Calculated properties

Al$_{3}$BP$_{4}$ (R3m, #160)
functional: HLE17
calculated band gap: 1.52 eV

LN-type zinc metatitanate, +1.5% (0001) biaxial strain
functional: DFT-r2SCAN
lowest optical phonon at the zone centre (negative if imaginary): 120.7 cm⁻¹
mean electronic relative permittivity: 5.545
long-wavelength refractive index (mean over directions): 2.355
birefringence (extraordinary less ordinary index): -0.180

GdFClI (R3m, #160)
functional: r2SCAN+D3(BJ)
calculated band gap: 2.29 eV

NbMoSe$_{3}$Te (P3m1, #156)
functional: DFT (LDA)
density of states within about 0.2 eV of the Fermi level: 0.515 states/eV per atom

intermetallic Hf$_{3}$Ga$_{5}$ (Pmmm, #47)
functional: DFT-r2SCAN
remark: without LO-TO splitting
highest zone-center phonon frequency: 217 cm-1

hafnium palladium oxide HfPd$_{2}$O$_{6}$ (P$\bar{3}$1m, #162)
functional: DFT-PBEsol
calculated smallest direct gap: 1.193 eV

barium lead telluride BaPb$_{2}$Te$_{3}$ (P$\bar{3}$m1, #164)
functional: AM05
volume: 37.1 Å³/atom

intermetallic Lu$_{3}$HfPd$_{4}$ (Cm, #8), uniaxial [001] strain of +1.6%, laterally clamped
functional: DFT-r2SCAN
lowest optical phonon at the zone centre (negative if imaginary): 31.22 cm⁻¹

indium gallium aluminum antimonide InGa$_{2}$AlSb$_{4}$ (Amm2, #38)
functional: DFT-PBEsol
lowest optical phonon at the zone centre (negative if imaginary): 31.89 cm⁻¹

ZrReS$_{2}$Te$_{2}$ (P3m1, #156)
functional: rVV10
lowest optical phonon at the zone centre (negative if imaginary): 21.97 cm⁻¹

CaTlSbBr$_{3}$Cl$_{3}$ (P1, #1)
functional: DFT (LDA)
hole mass (harmonic mean over directions): 1.513 m_e

SnTiSi$_{2}$O$_{7}$ (C2, #5)
functional: DFT-r2SCAN
volume: 11.8 Å³/atom

cesium silver cadmium oxide CsAgCdO$_{2}$ (C2/m, #12), in the unit cell of CsNaCdO$_{2}$
functional: WC
calculated band gap: 0.25 eV

intermetallic TiRhCuAl (F$\bar{4}$3m, #216)
functional: DFT-PBEsol
bulk modulus: 179 GPa

calcium silver silicide CaAg$_{3}$Si (I4mm, #107)
functional: DFT-r2SCAN
density: 6.341 g/cm³
mean distance to the nearest neighbour: 2.637 Å
lattice constant a: 4.304 Å
lattice constant c: 11.08 Å
mean distance from the Ag site to its first shell of neighbours: 2.505 Å

zinc-blende ZnSe, -1.5% [001] uniaxial strain
functional: DFT-r2SCAN
energy relative to the unstrained cell: 0.804 meV/atom
uniaxial stress, positive in tension: -0.740 GPa